Calculated properties

When Nb2O2IBr3 (space group P1) (+1% [010] uniaxial strain) is calculated with CHGNet 0.3.0+D3(BJ) (machine-learned potential), the mean atomic volume is 24 Å³ per atom.